Compound, System, Theory, Remark, Result
amorphous Si3N4 with 4.3 NH2 and 4.3 NH per nm², "reaction Ge2H6 → Ge2H5* + H* (with the H going to the surface's N, opening one of the surface's Si-N bonds), 1.16 nm² cell", HSE06-D3(BJ)//r²SCAN+rVV10, not checked against measurements; its edge-sharing tetrahedra may be unusually reactive; one patch of a glass that a learned potential made; the slab has a lower form, "ΔE, separated reactants → adsorbed products -0.26 eV"
"methylated a-SiO2 representing SiOCH, with surface densities of 2.8 nm⁻² for Si-CH3 and 1.4 nm⁻² for OH", "reaction O-H* + SiH3(NiPr2) → O-SiH2(NiPr2)* + H2 (SiH3(NiPr2) = (diisopropylamino)silane), supercell area of 1.45 nm²", HSE06-D3(BJ)//r²SCAN+rVV10, not checked against measurements; one patch of a glass that a learned potential made; the slab may have a lower form, "ΔE, separated reactants → adsorbed products -1.69 eV; energy of the separated products relative to the separated reactants -1.62 eV; desorption energy E_des of the gas-phase product 0.07 eV"
surface reaction CH3NC(CH3)NCH2* → CH2NC(CH3)NCH2* + H* on the Ni-terminated δ-Ni2Si(100) surface (axes b < a < c), -, r²SCAN+rVV10//rev-vdW-DF2, not checked against measurements, reaction energy for separately adsorbed reactants and products 0.60 eV
the reaction CH3C(CH2)C(CH3)CH3* → dmbd* + H* on Ru/Si-terminated CsCl-type RuSi(110), "dmbd: 2,3-dimethylbutadiene", optB88-vdW//rev-vdW-DF2, not checked against measurements, reaction energy for separately adsorbed reactants and products 0.04 eV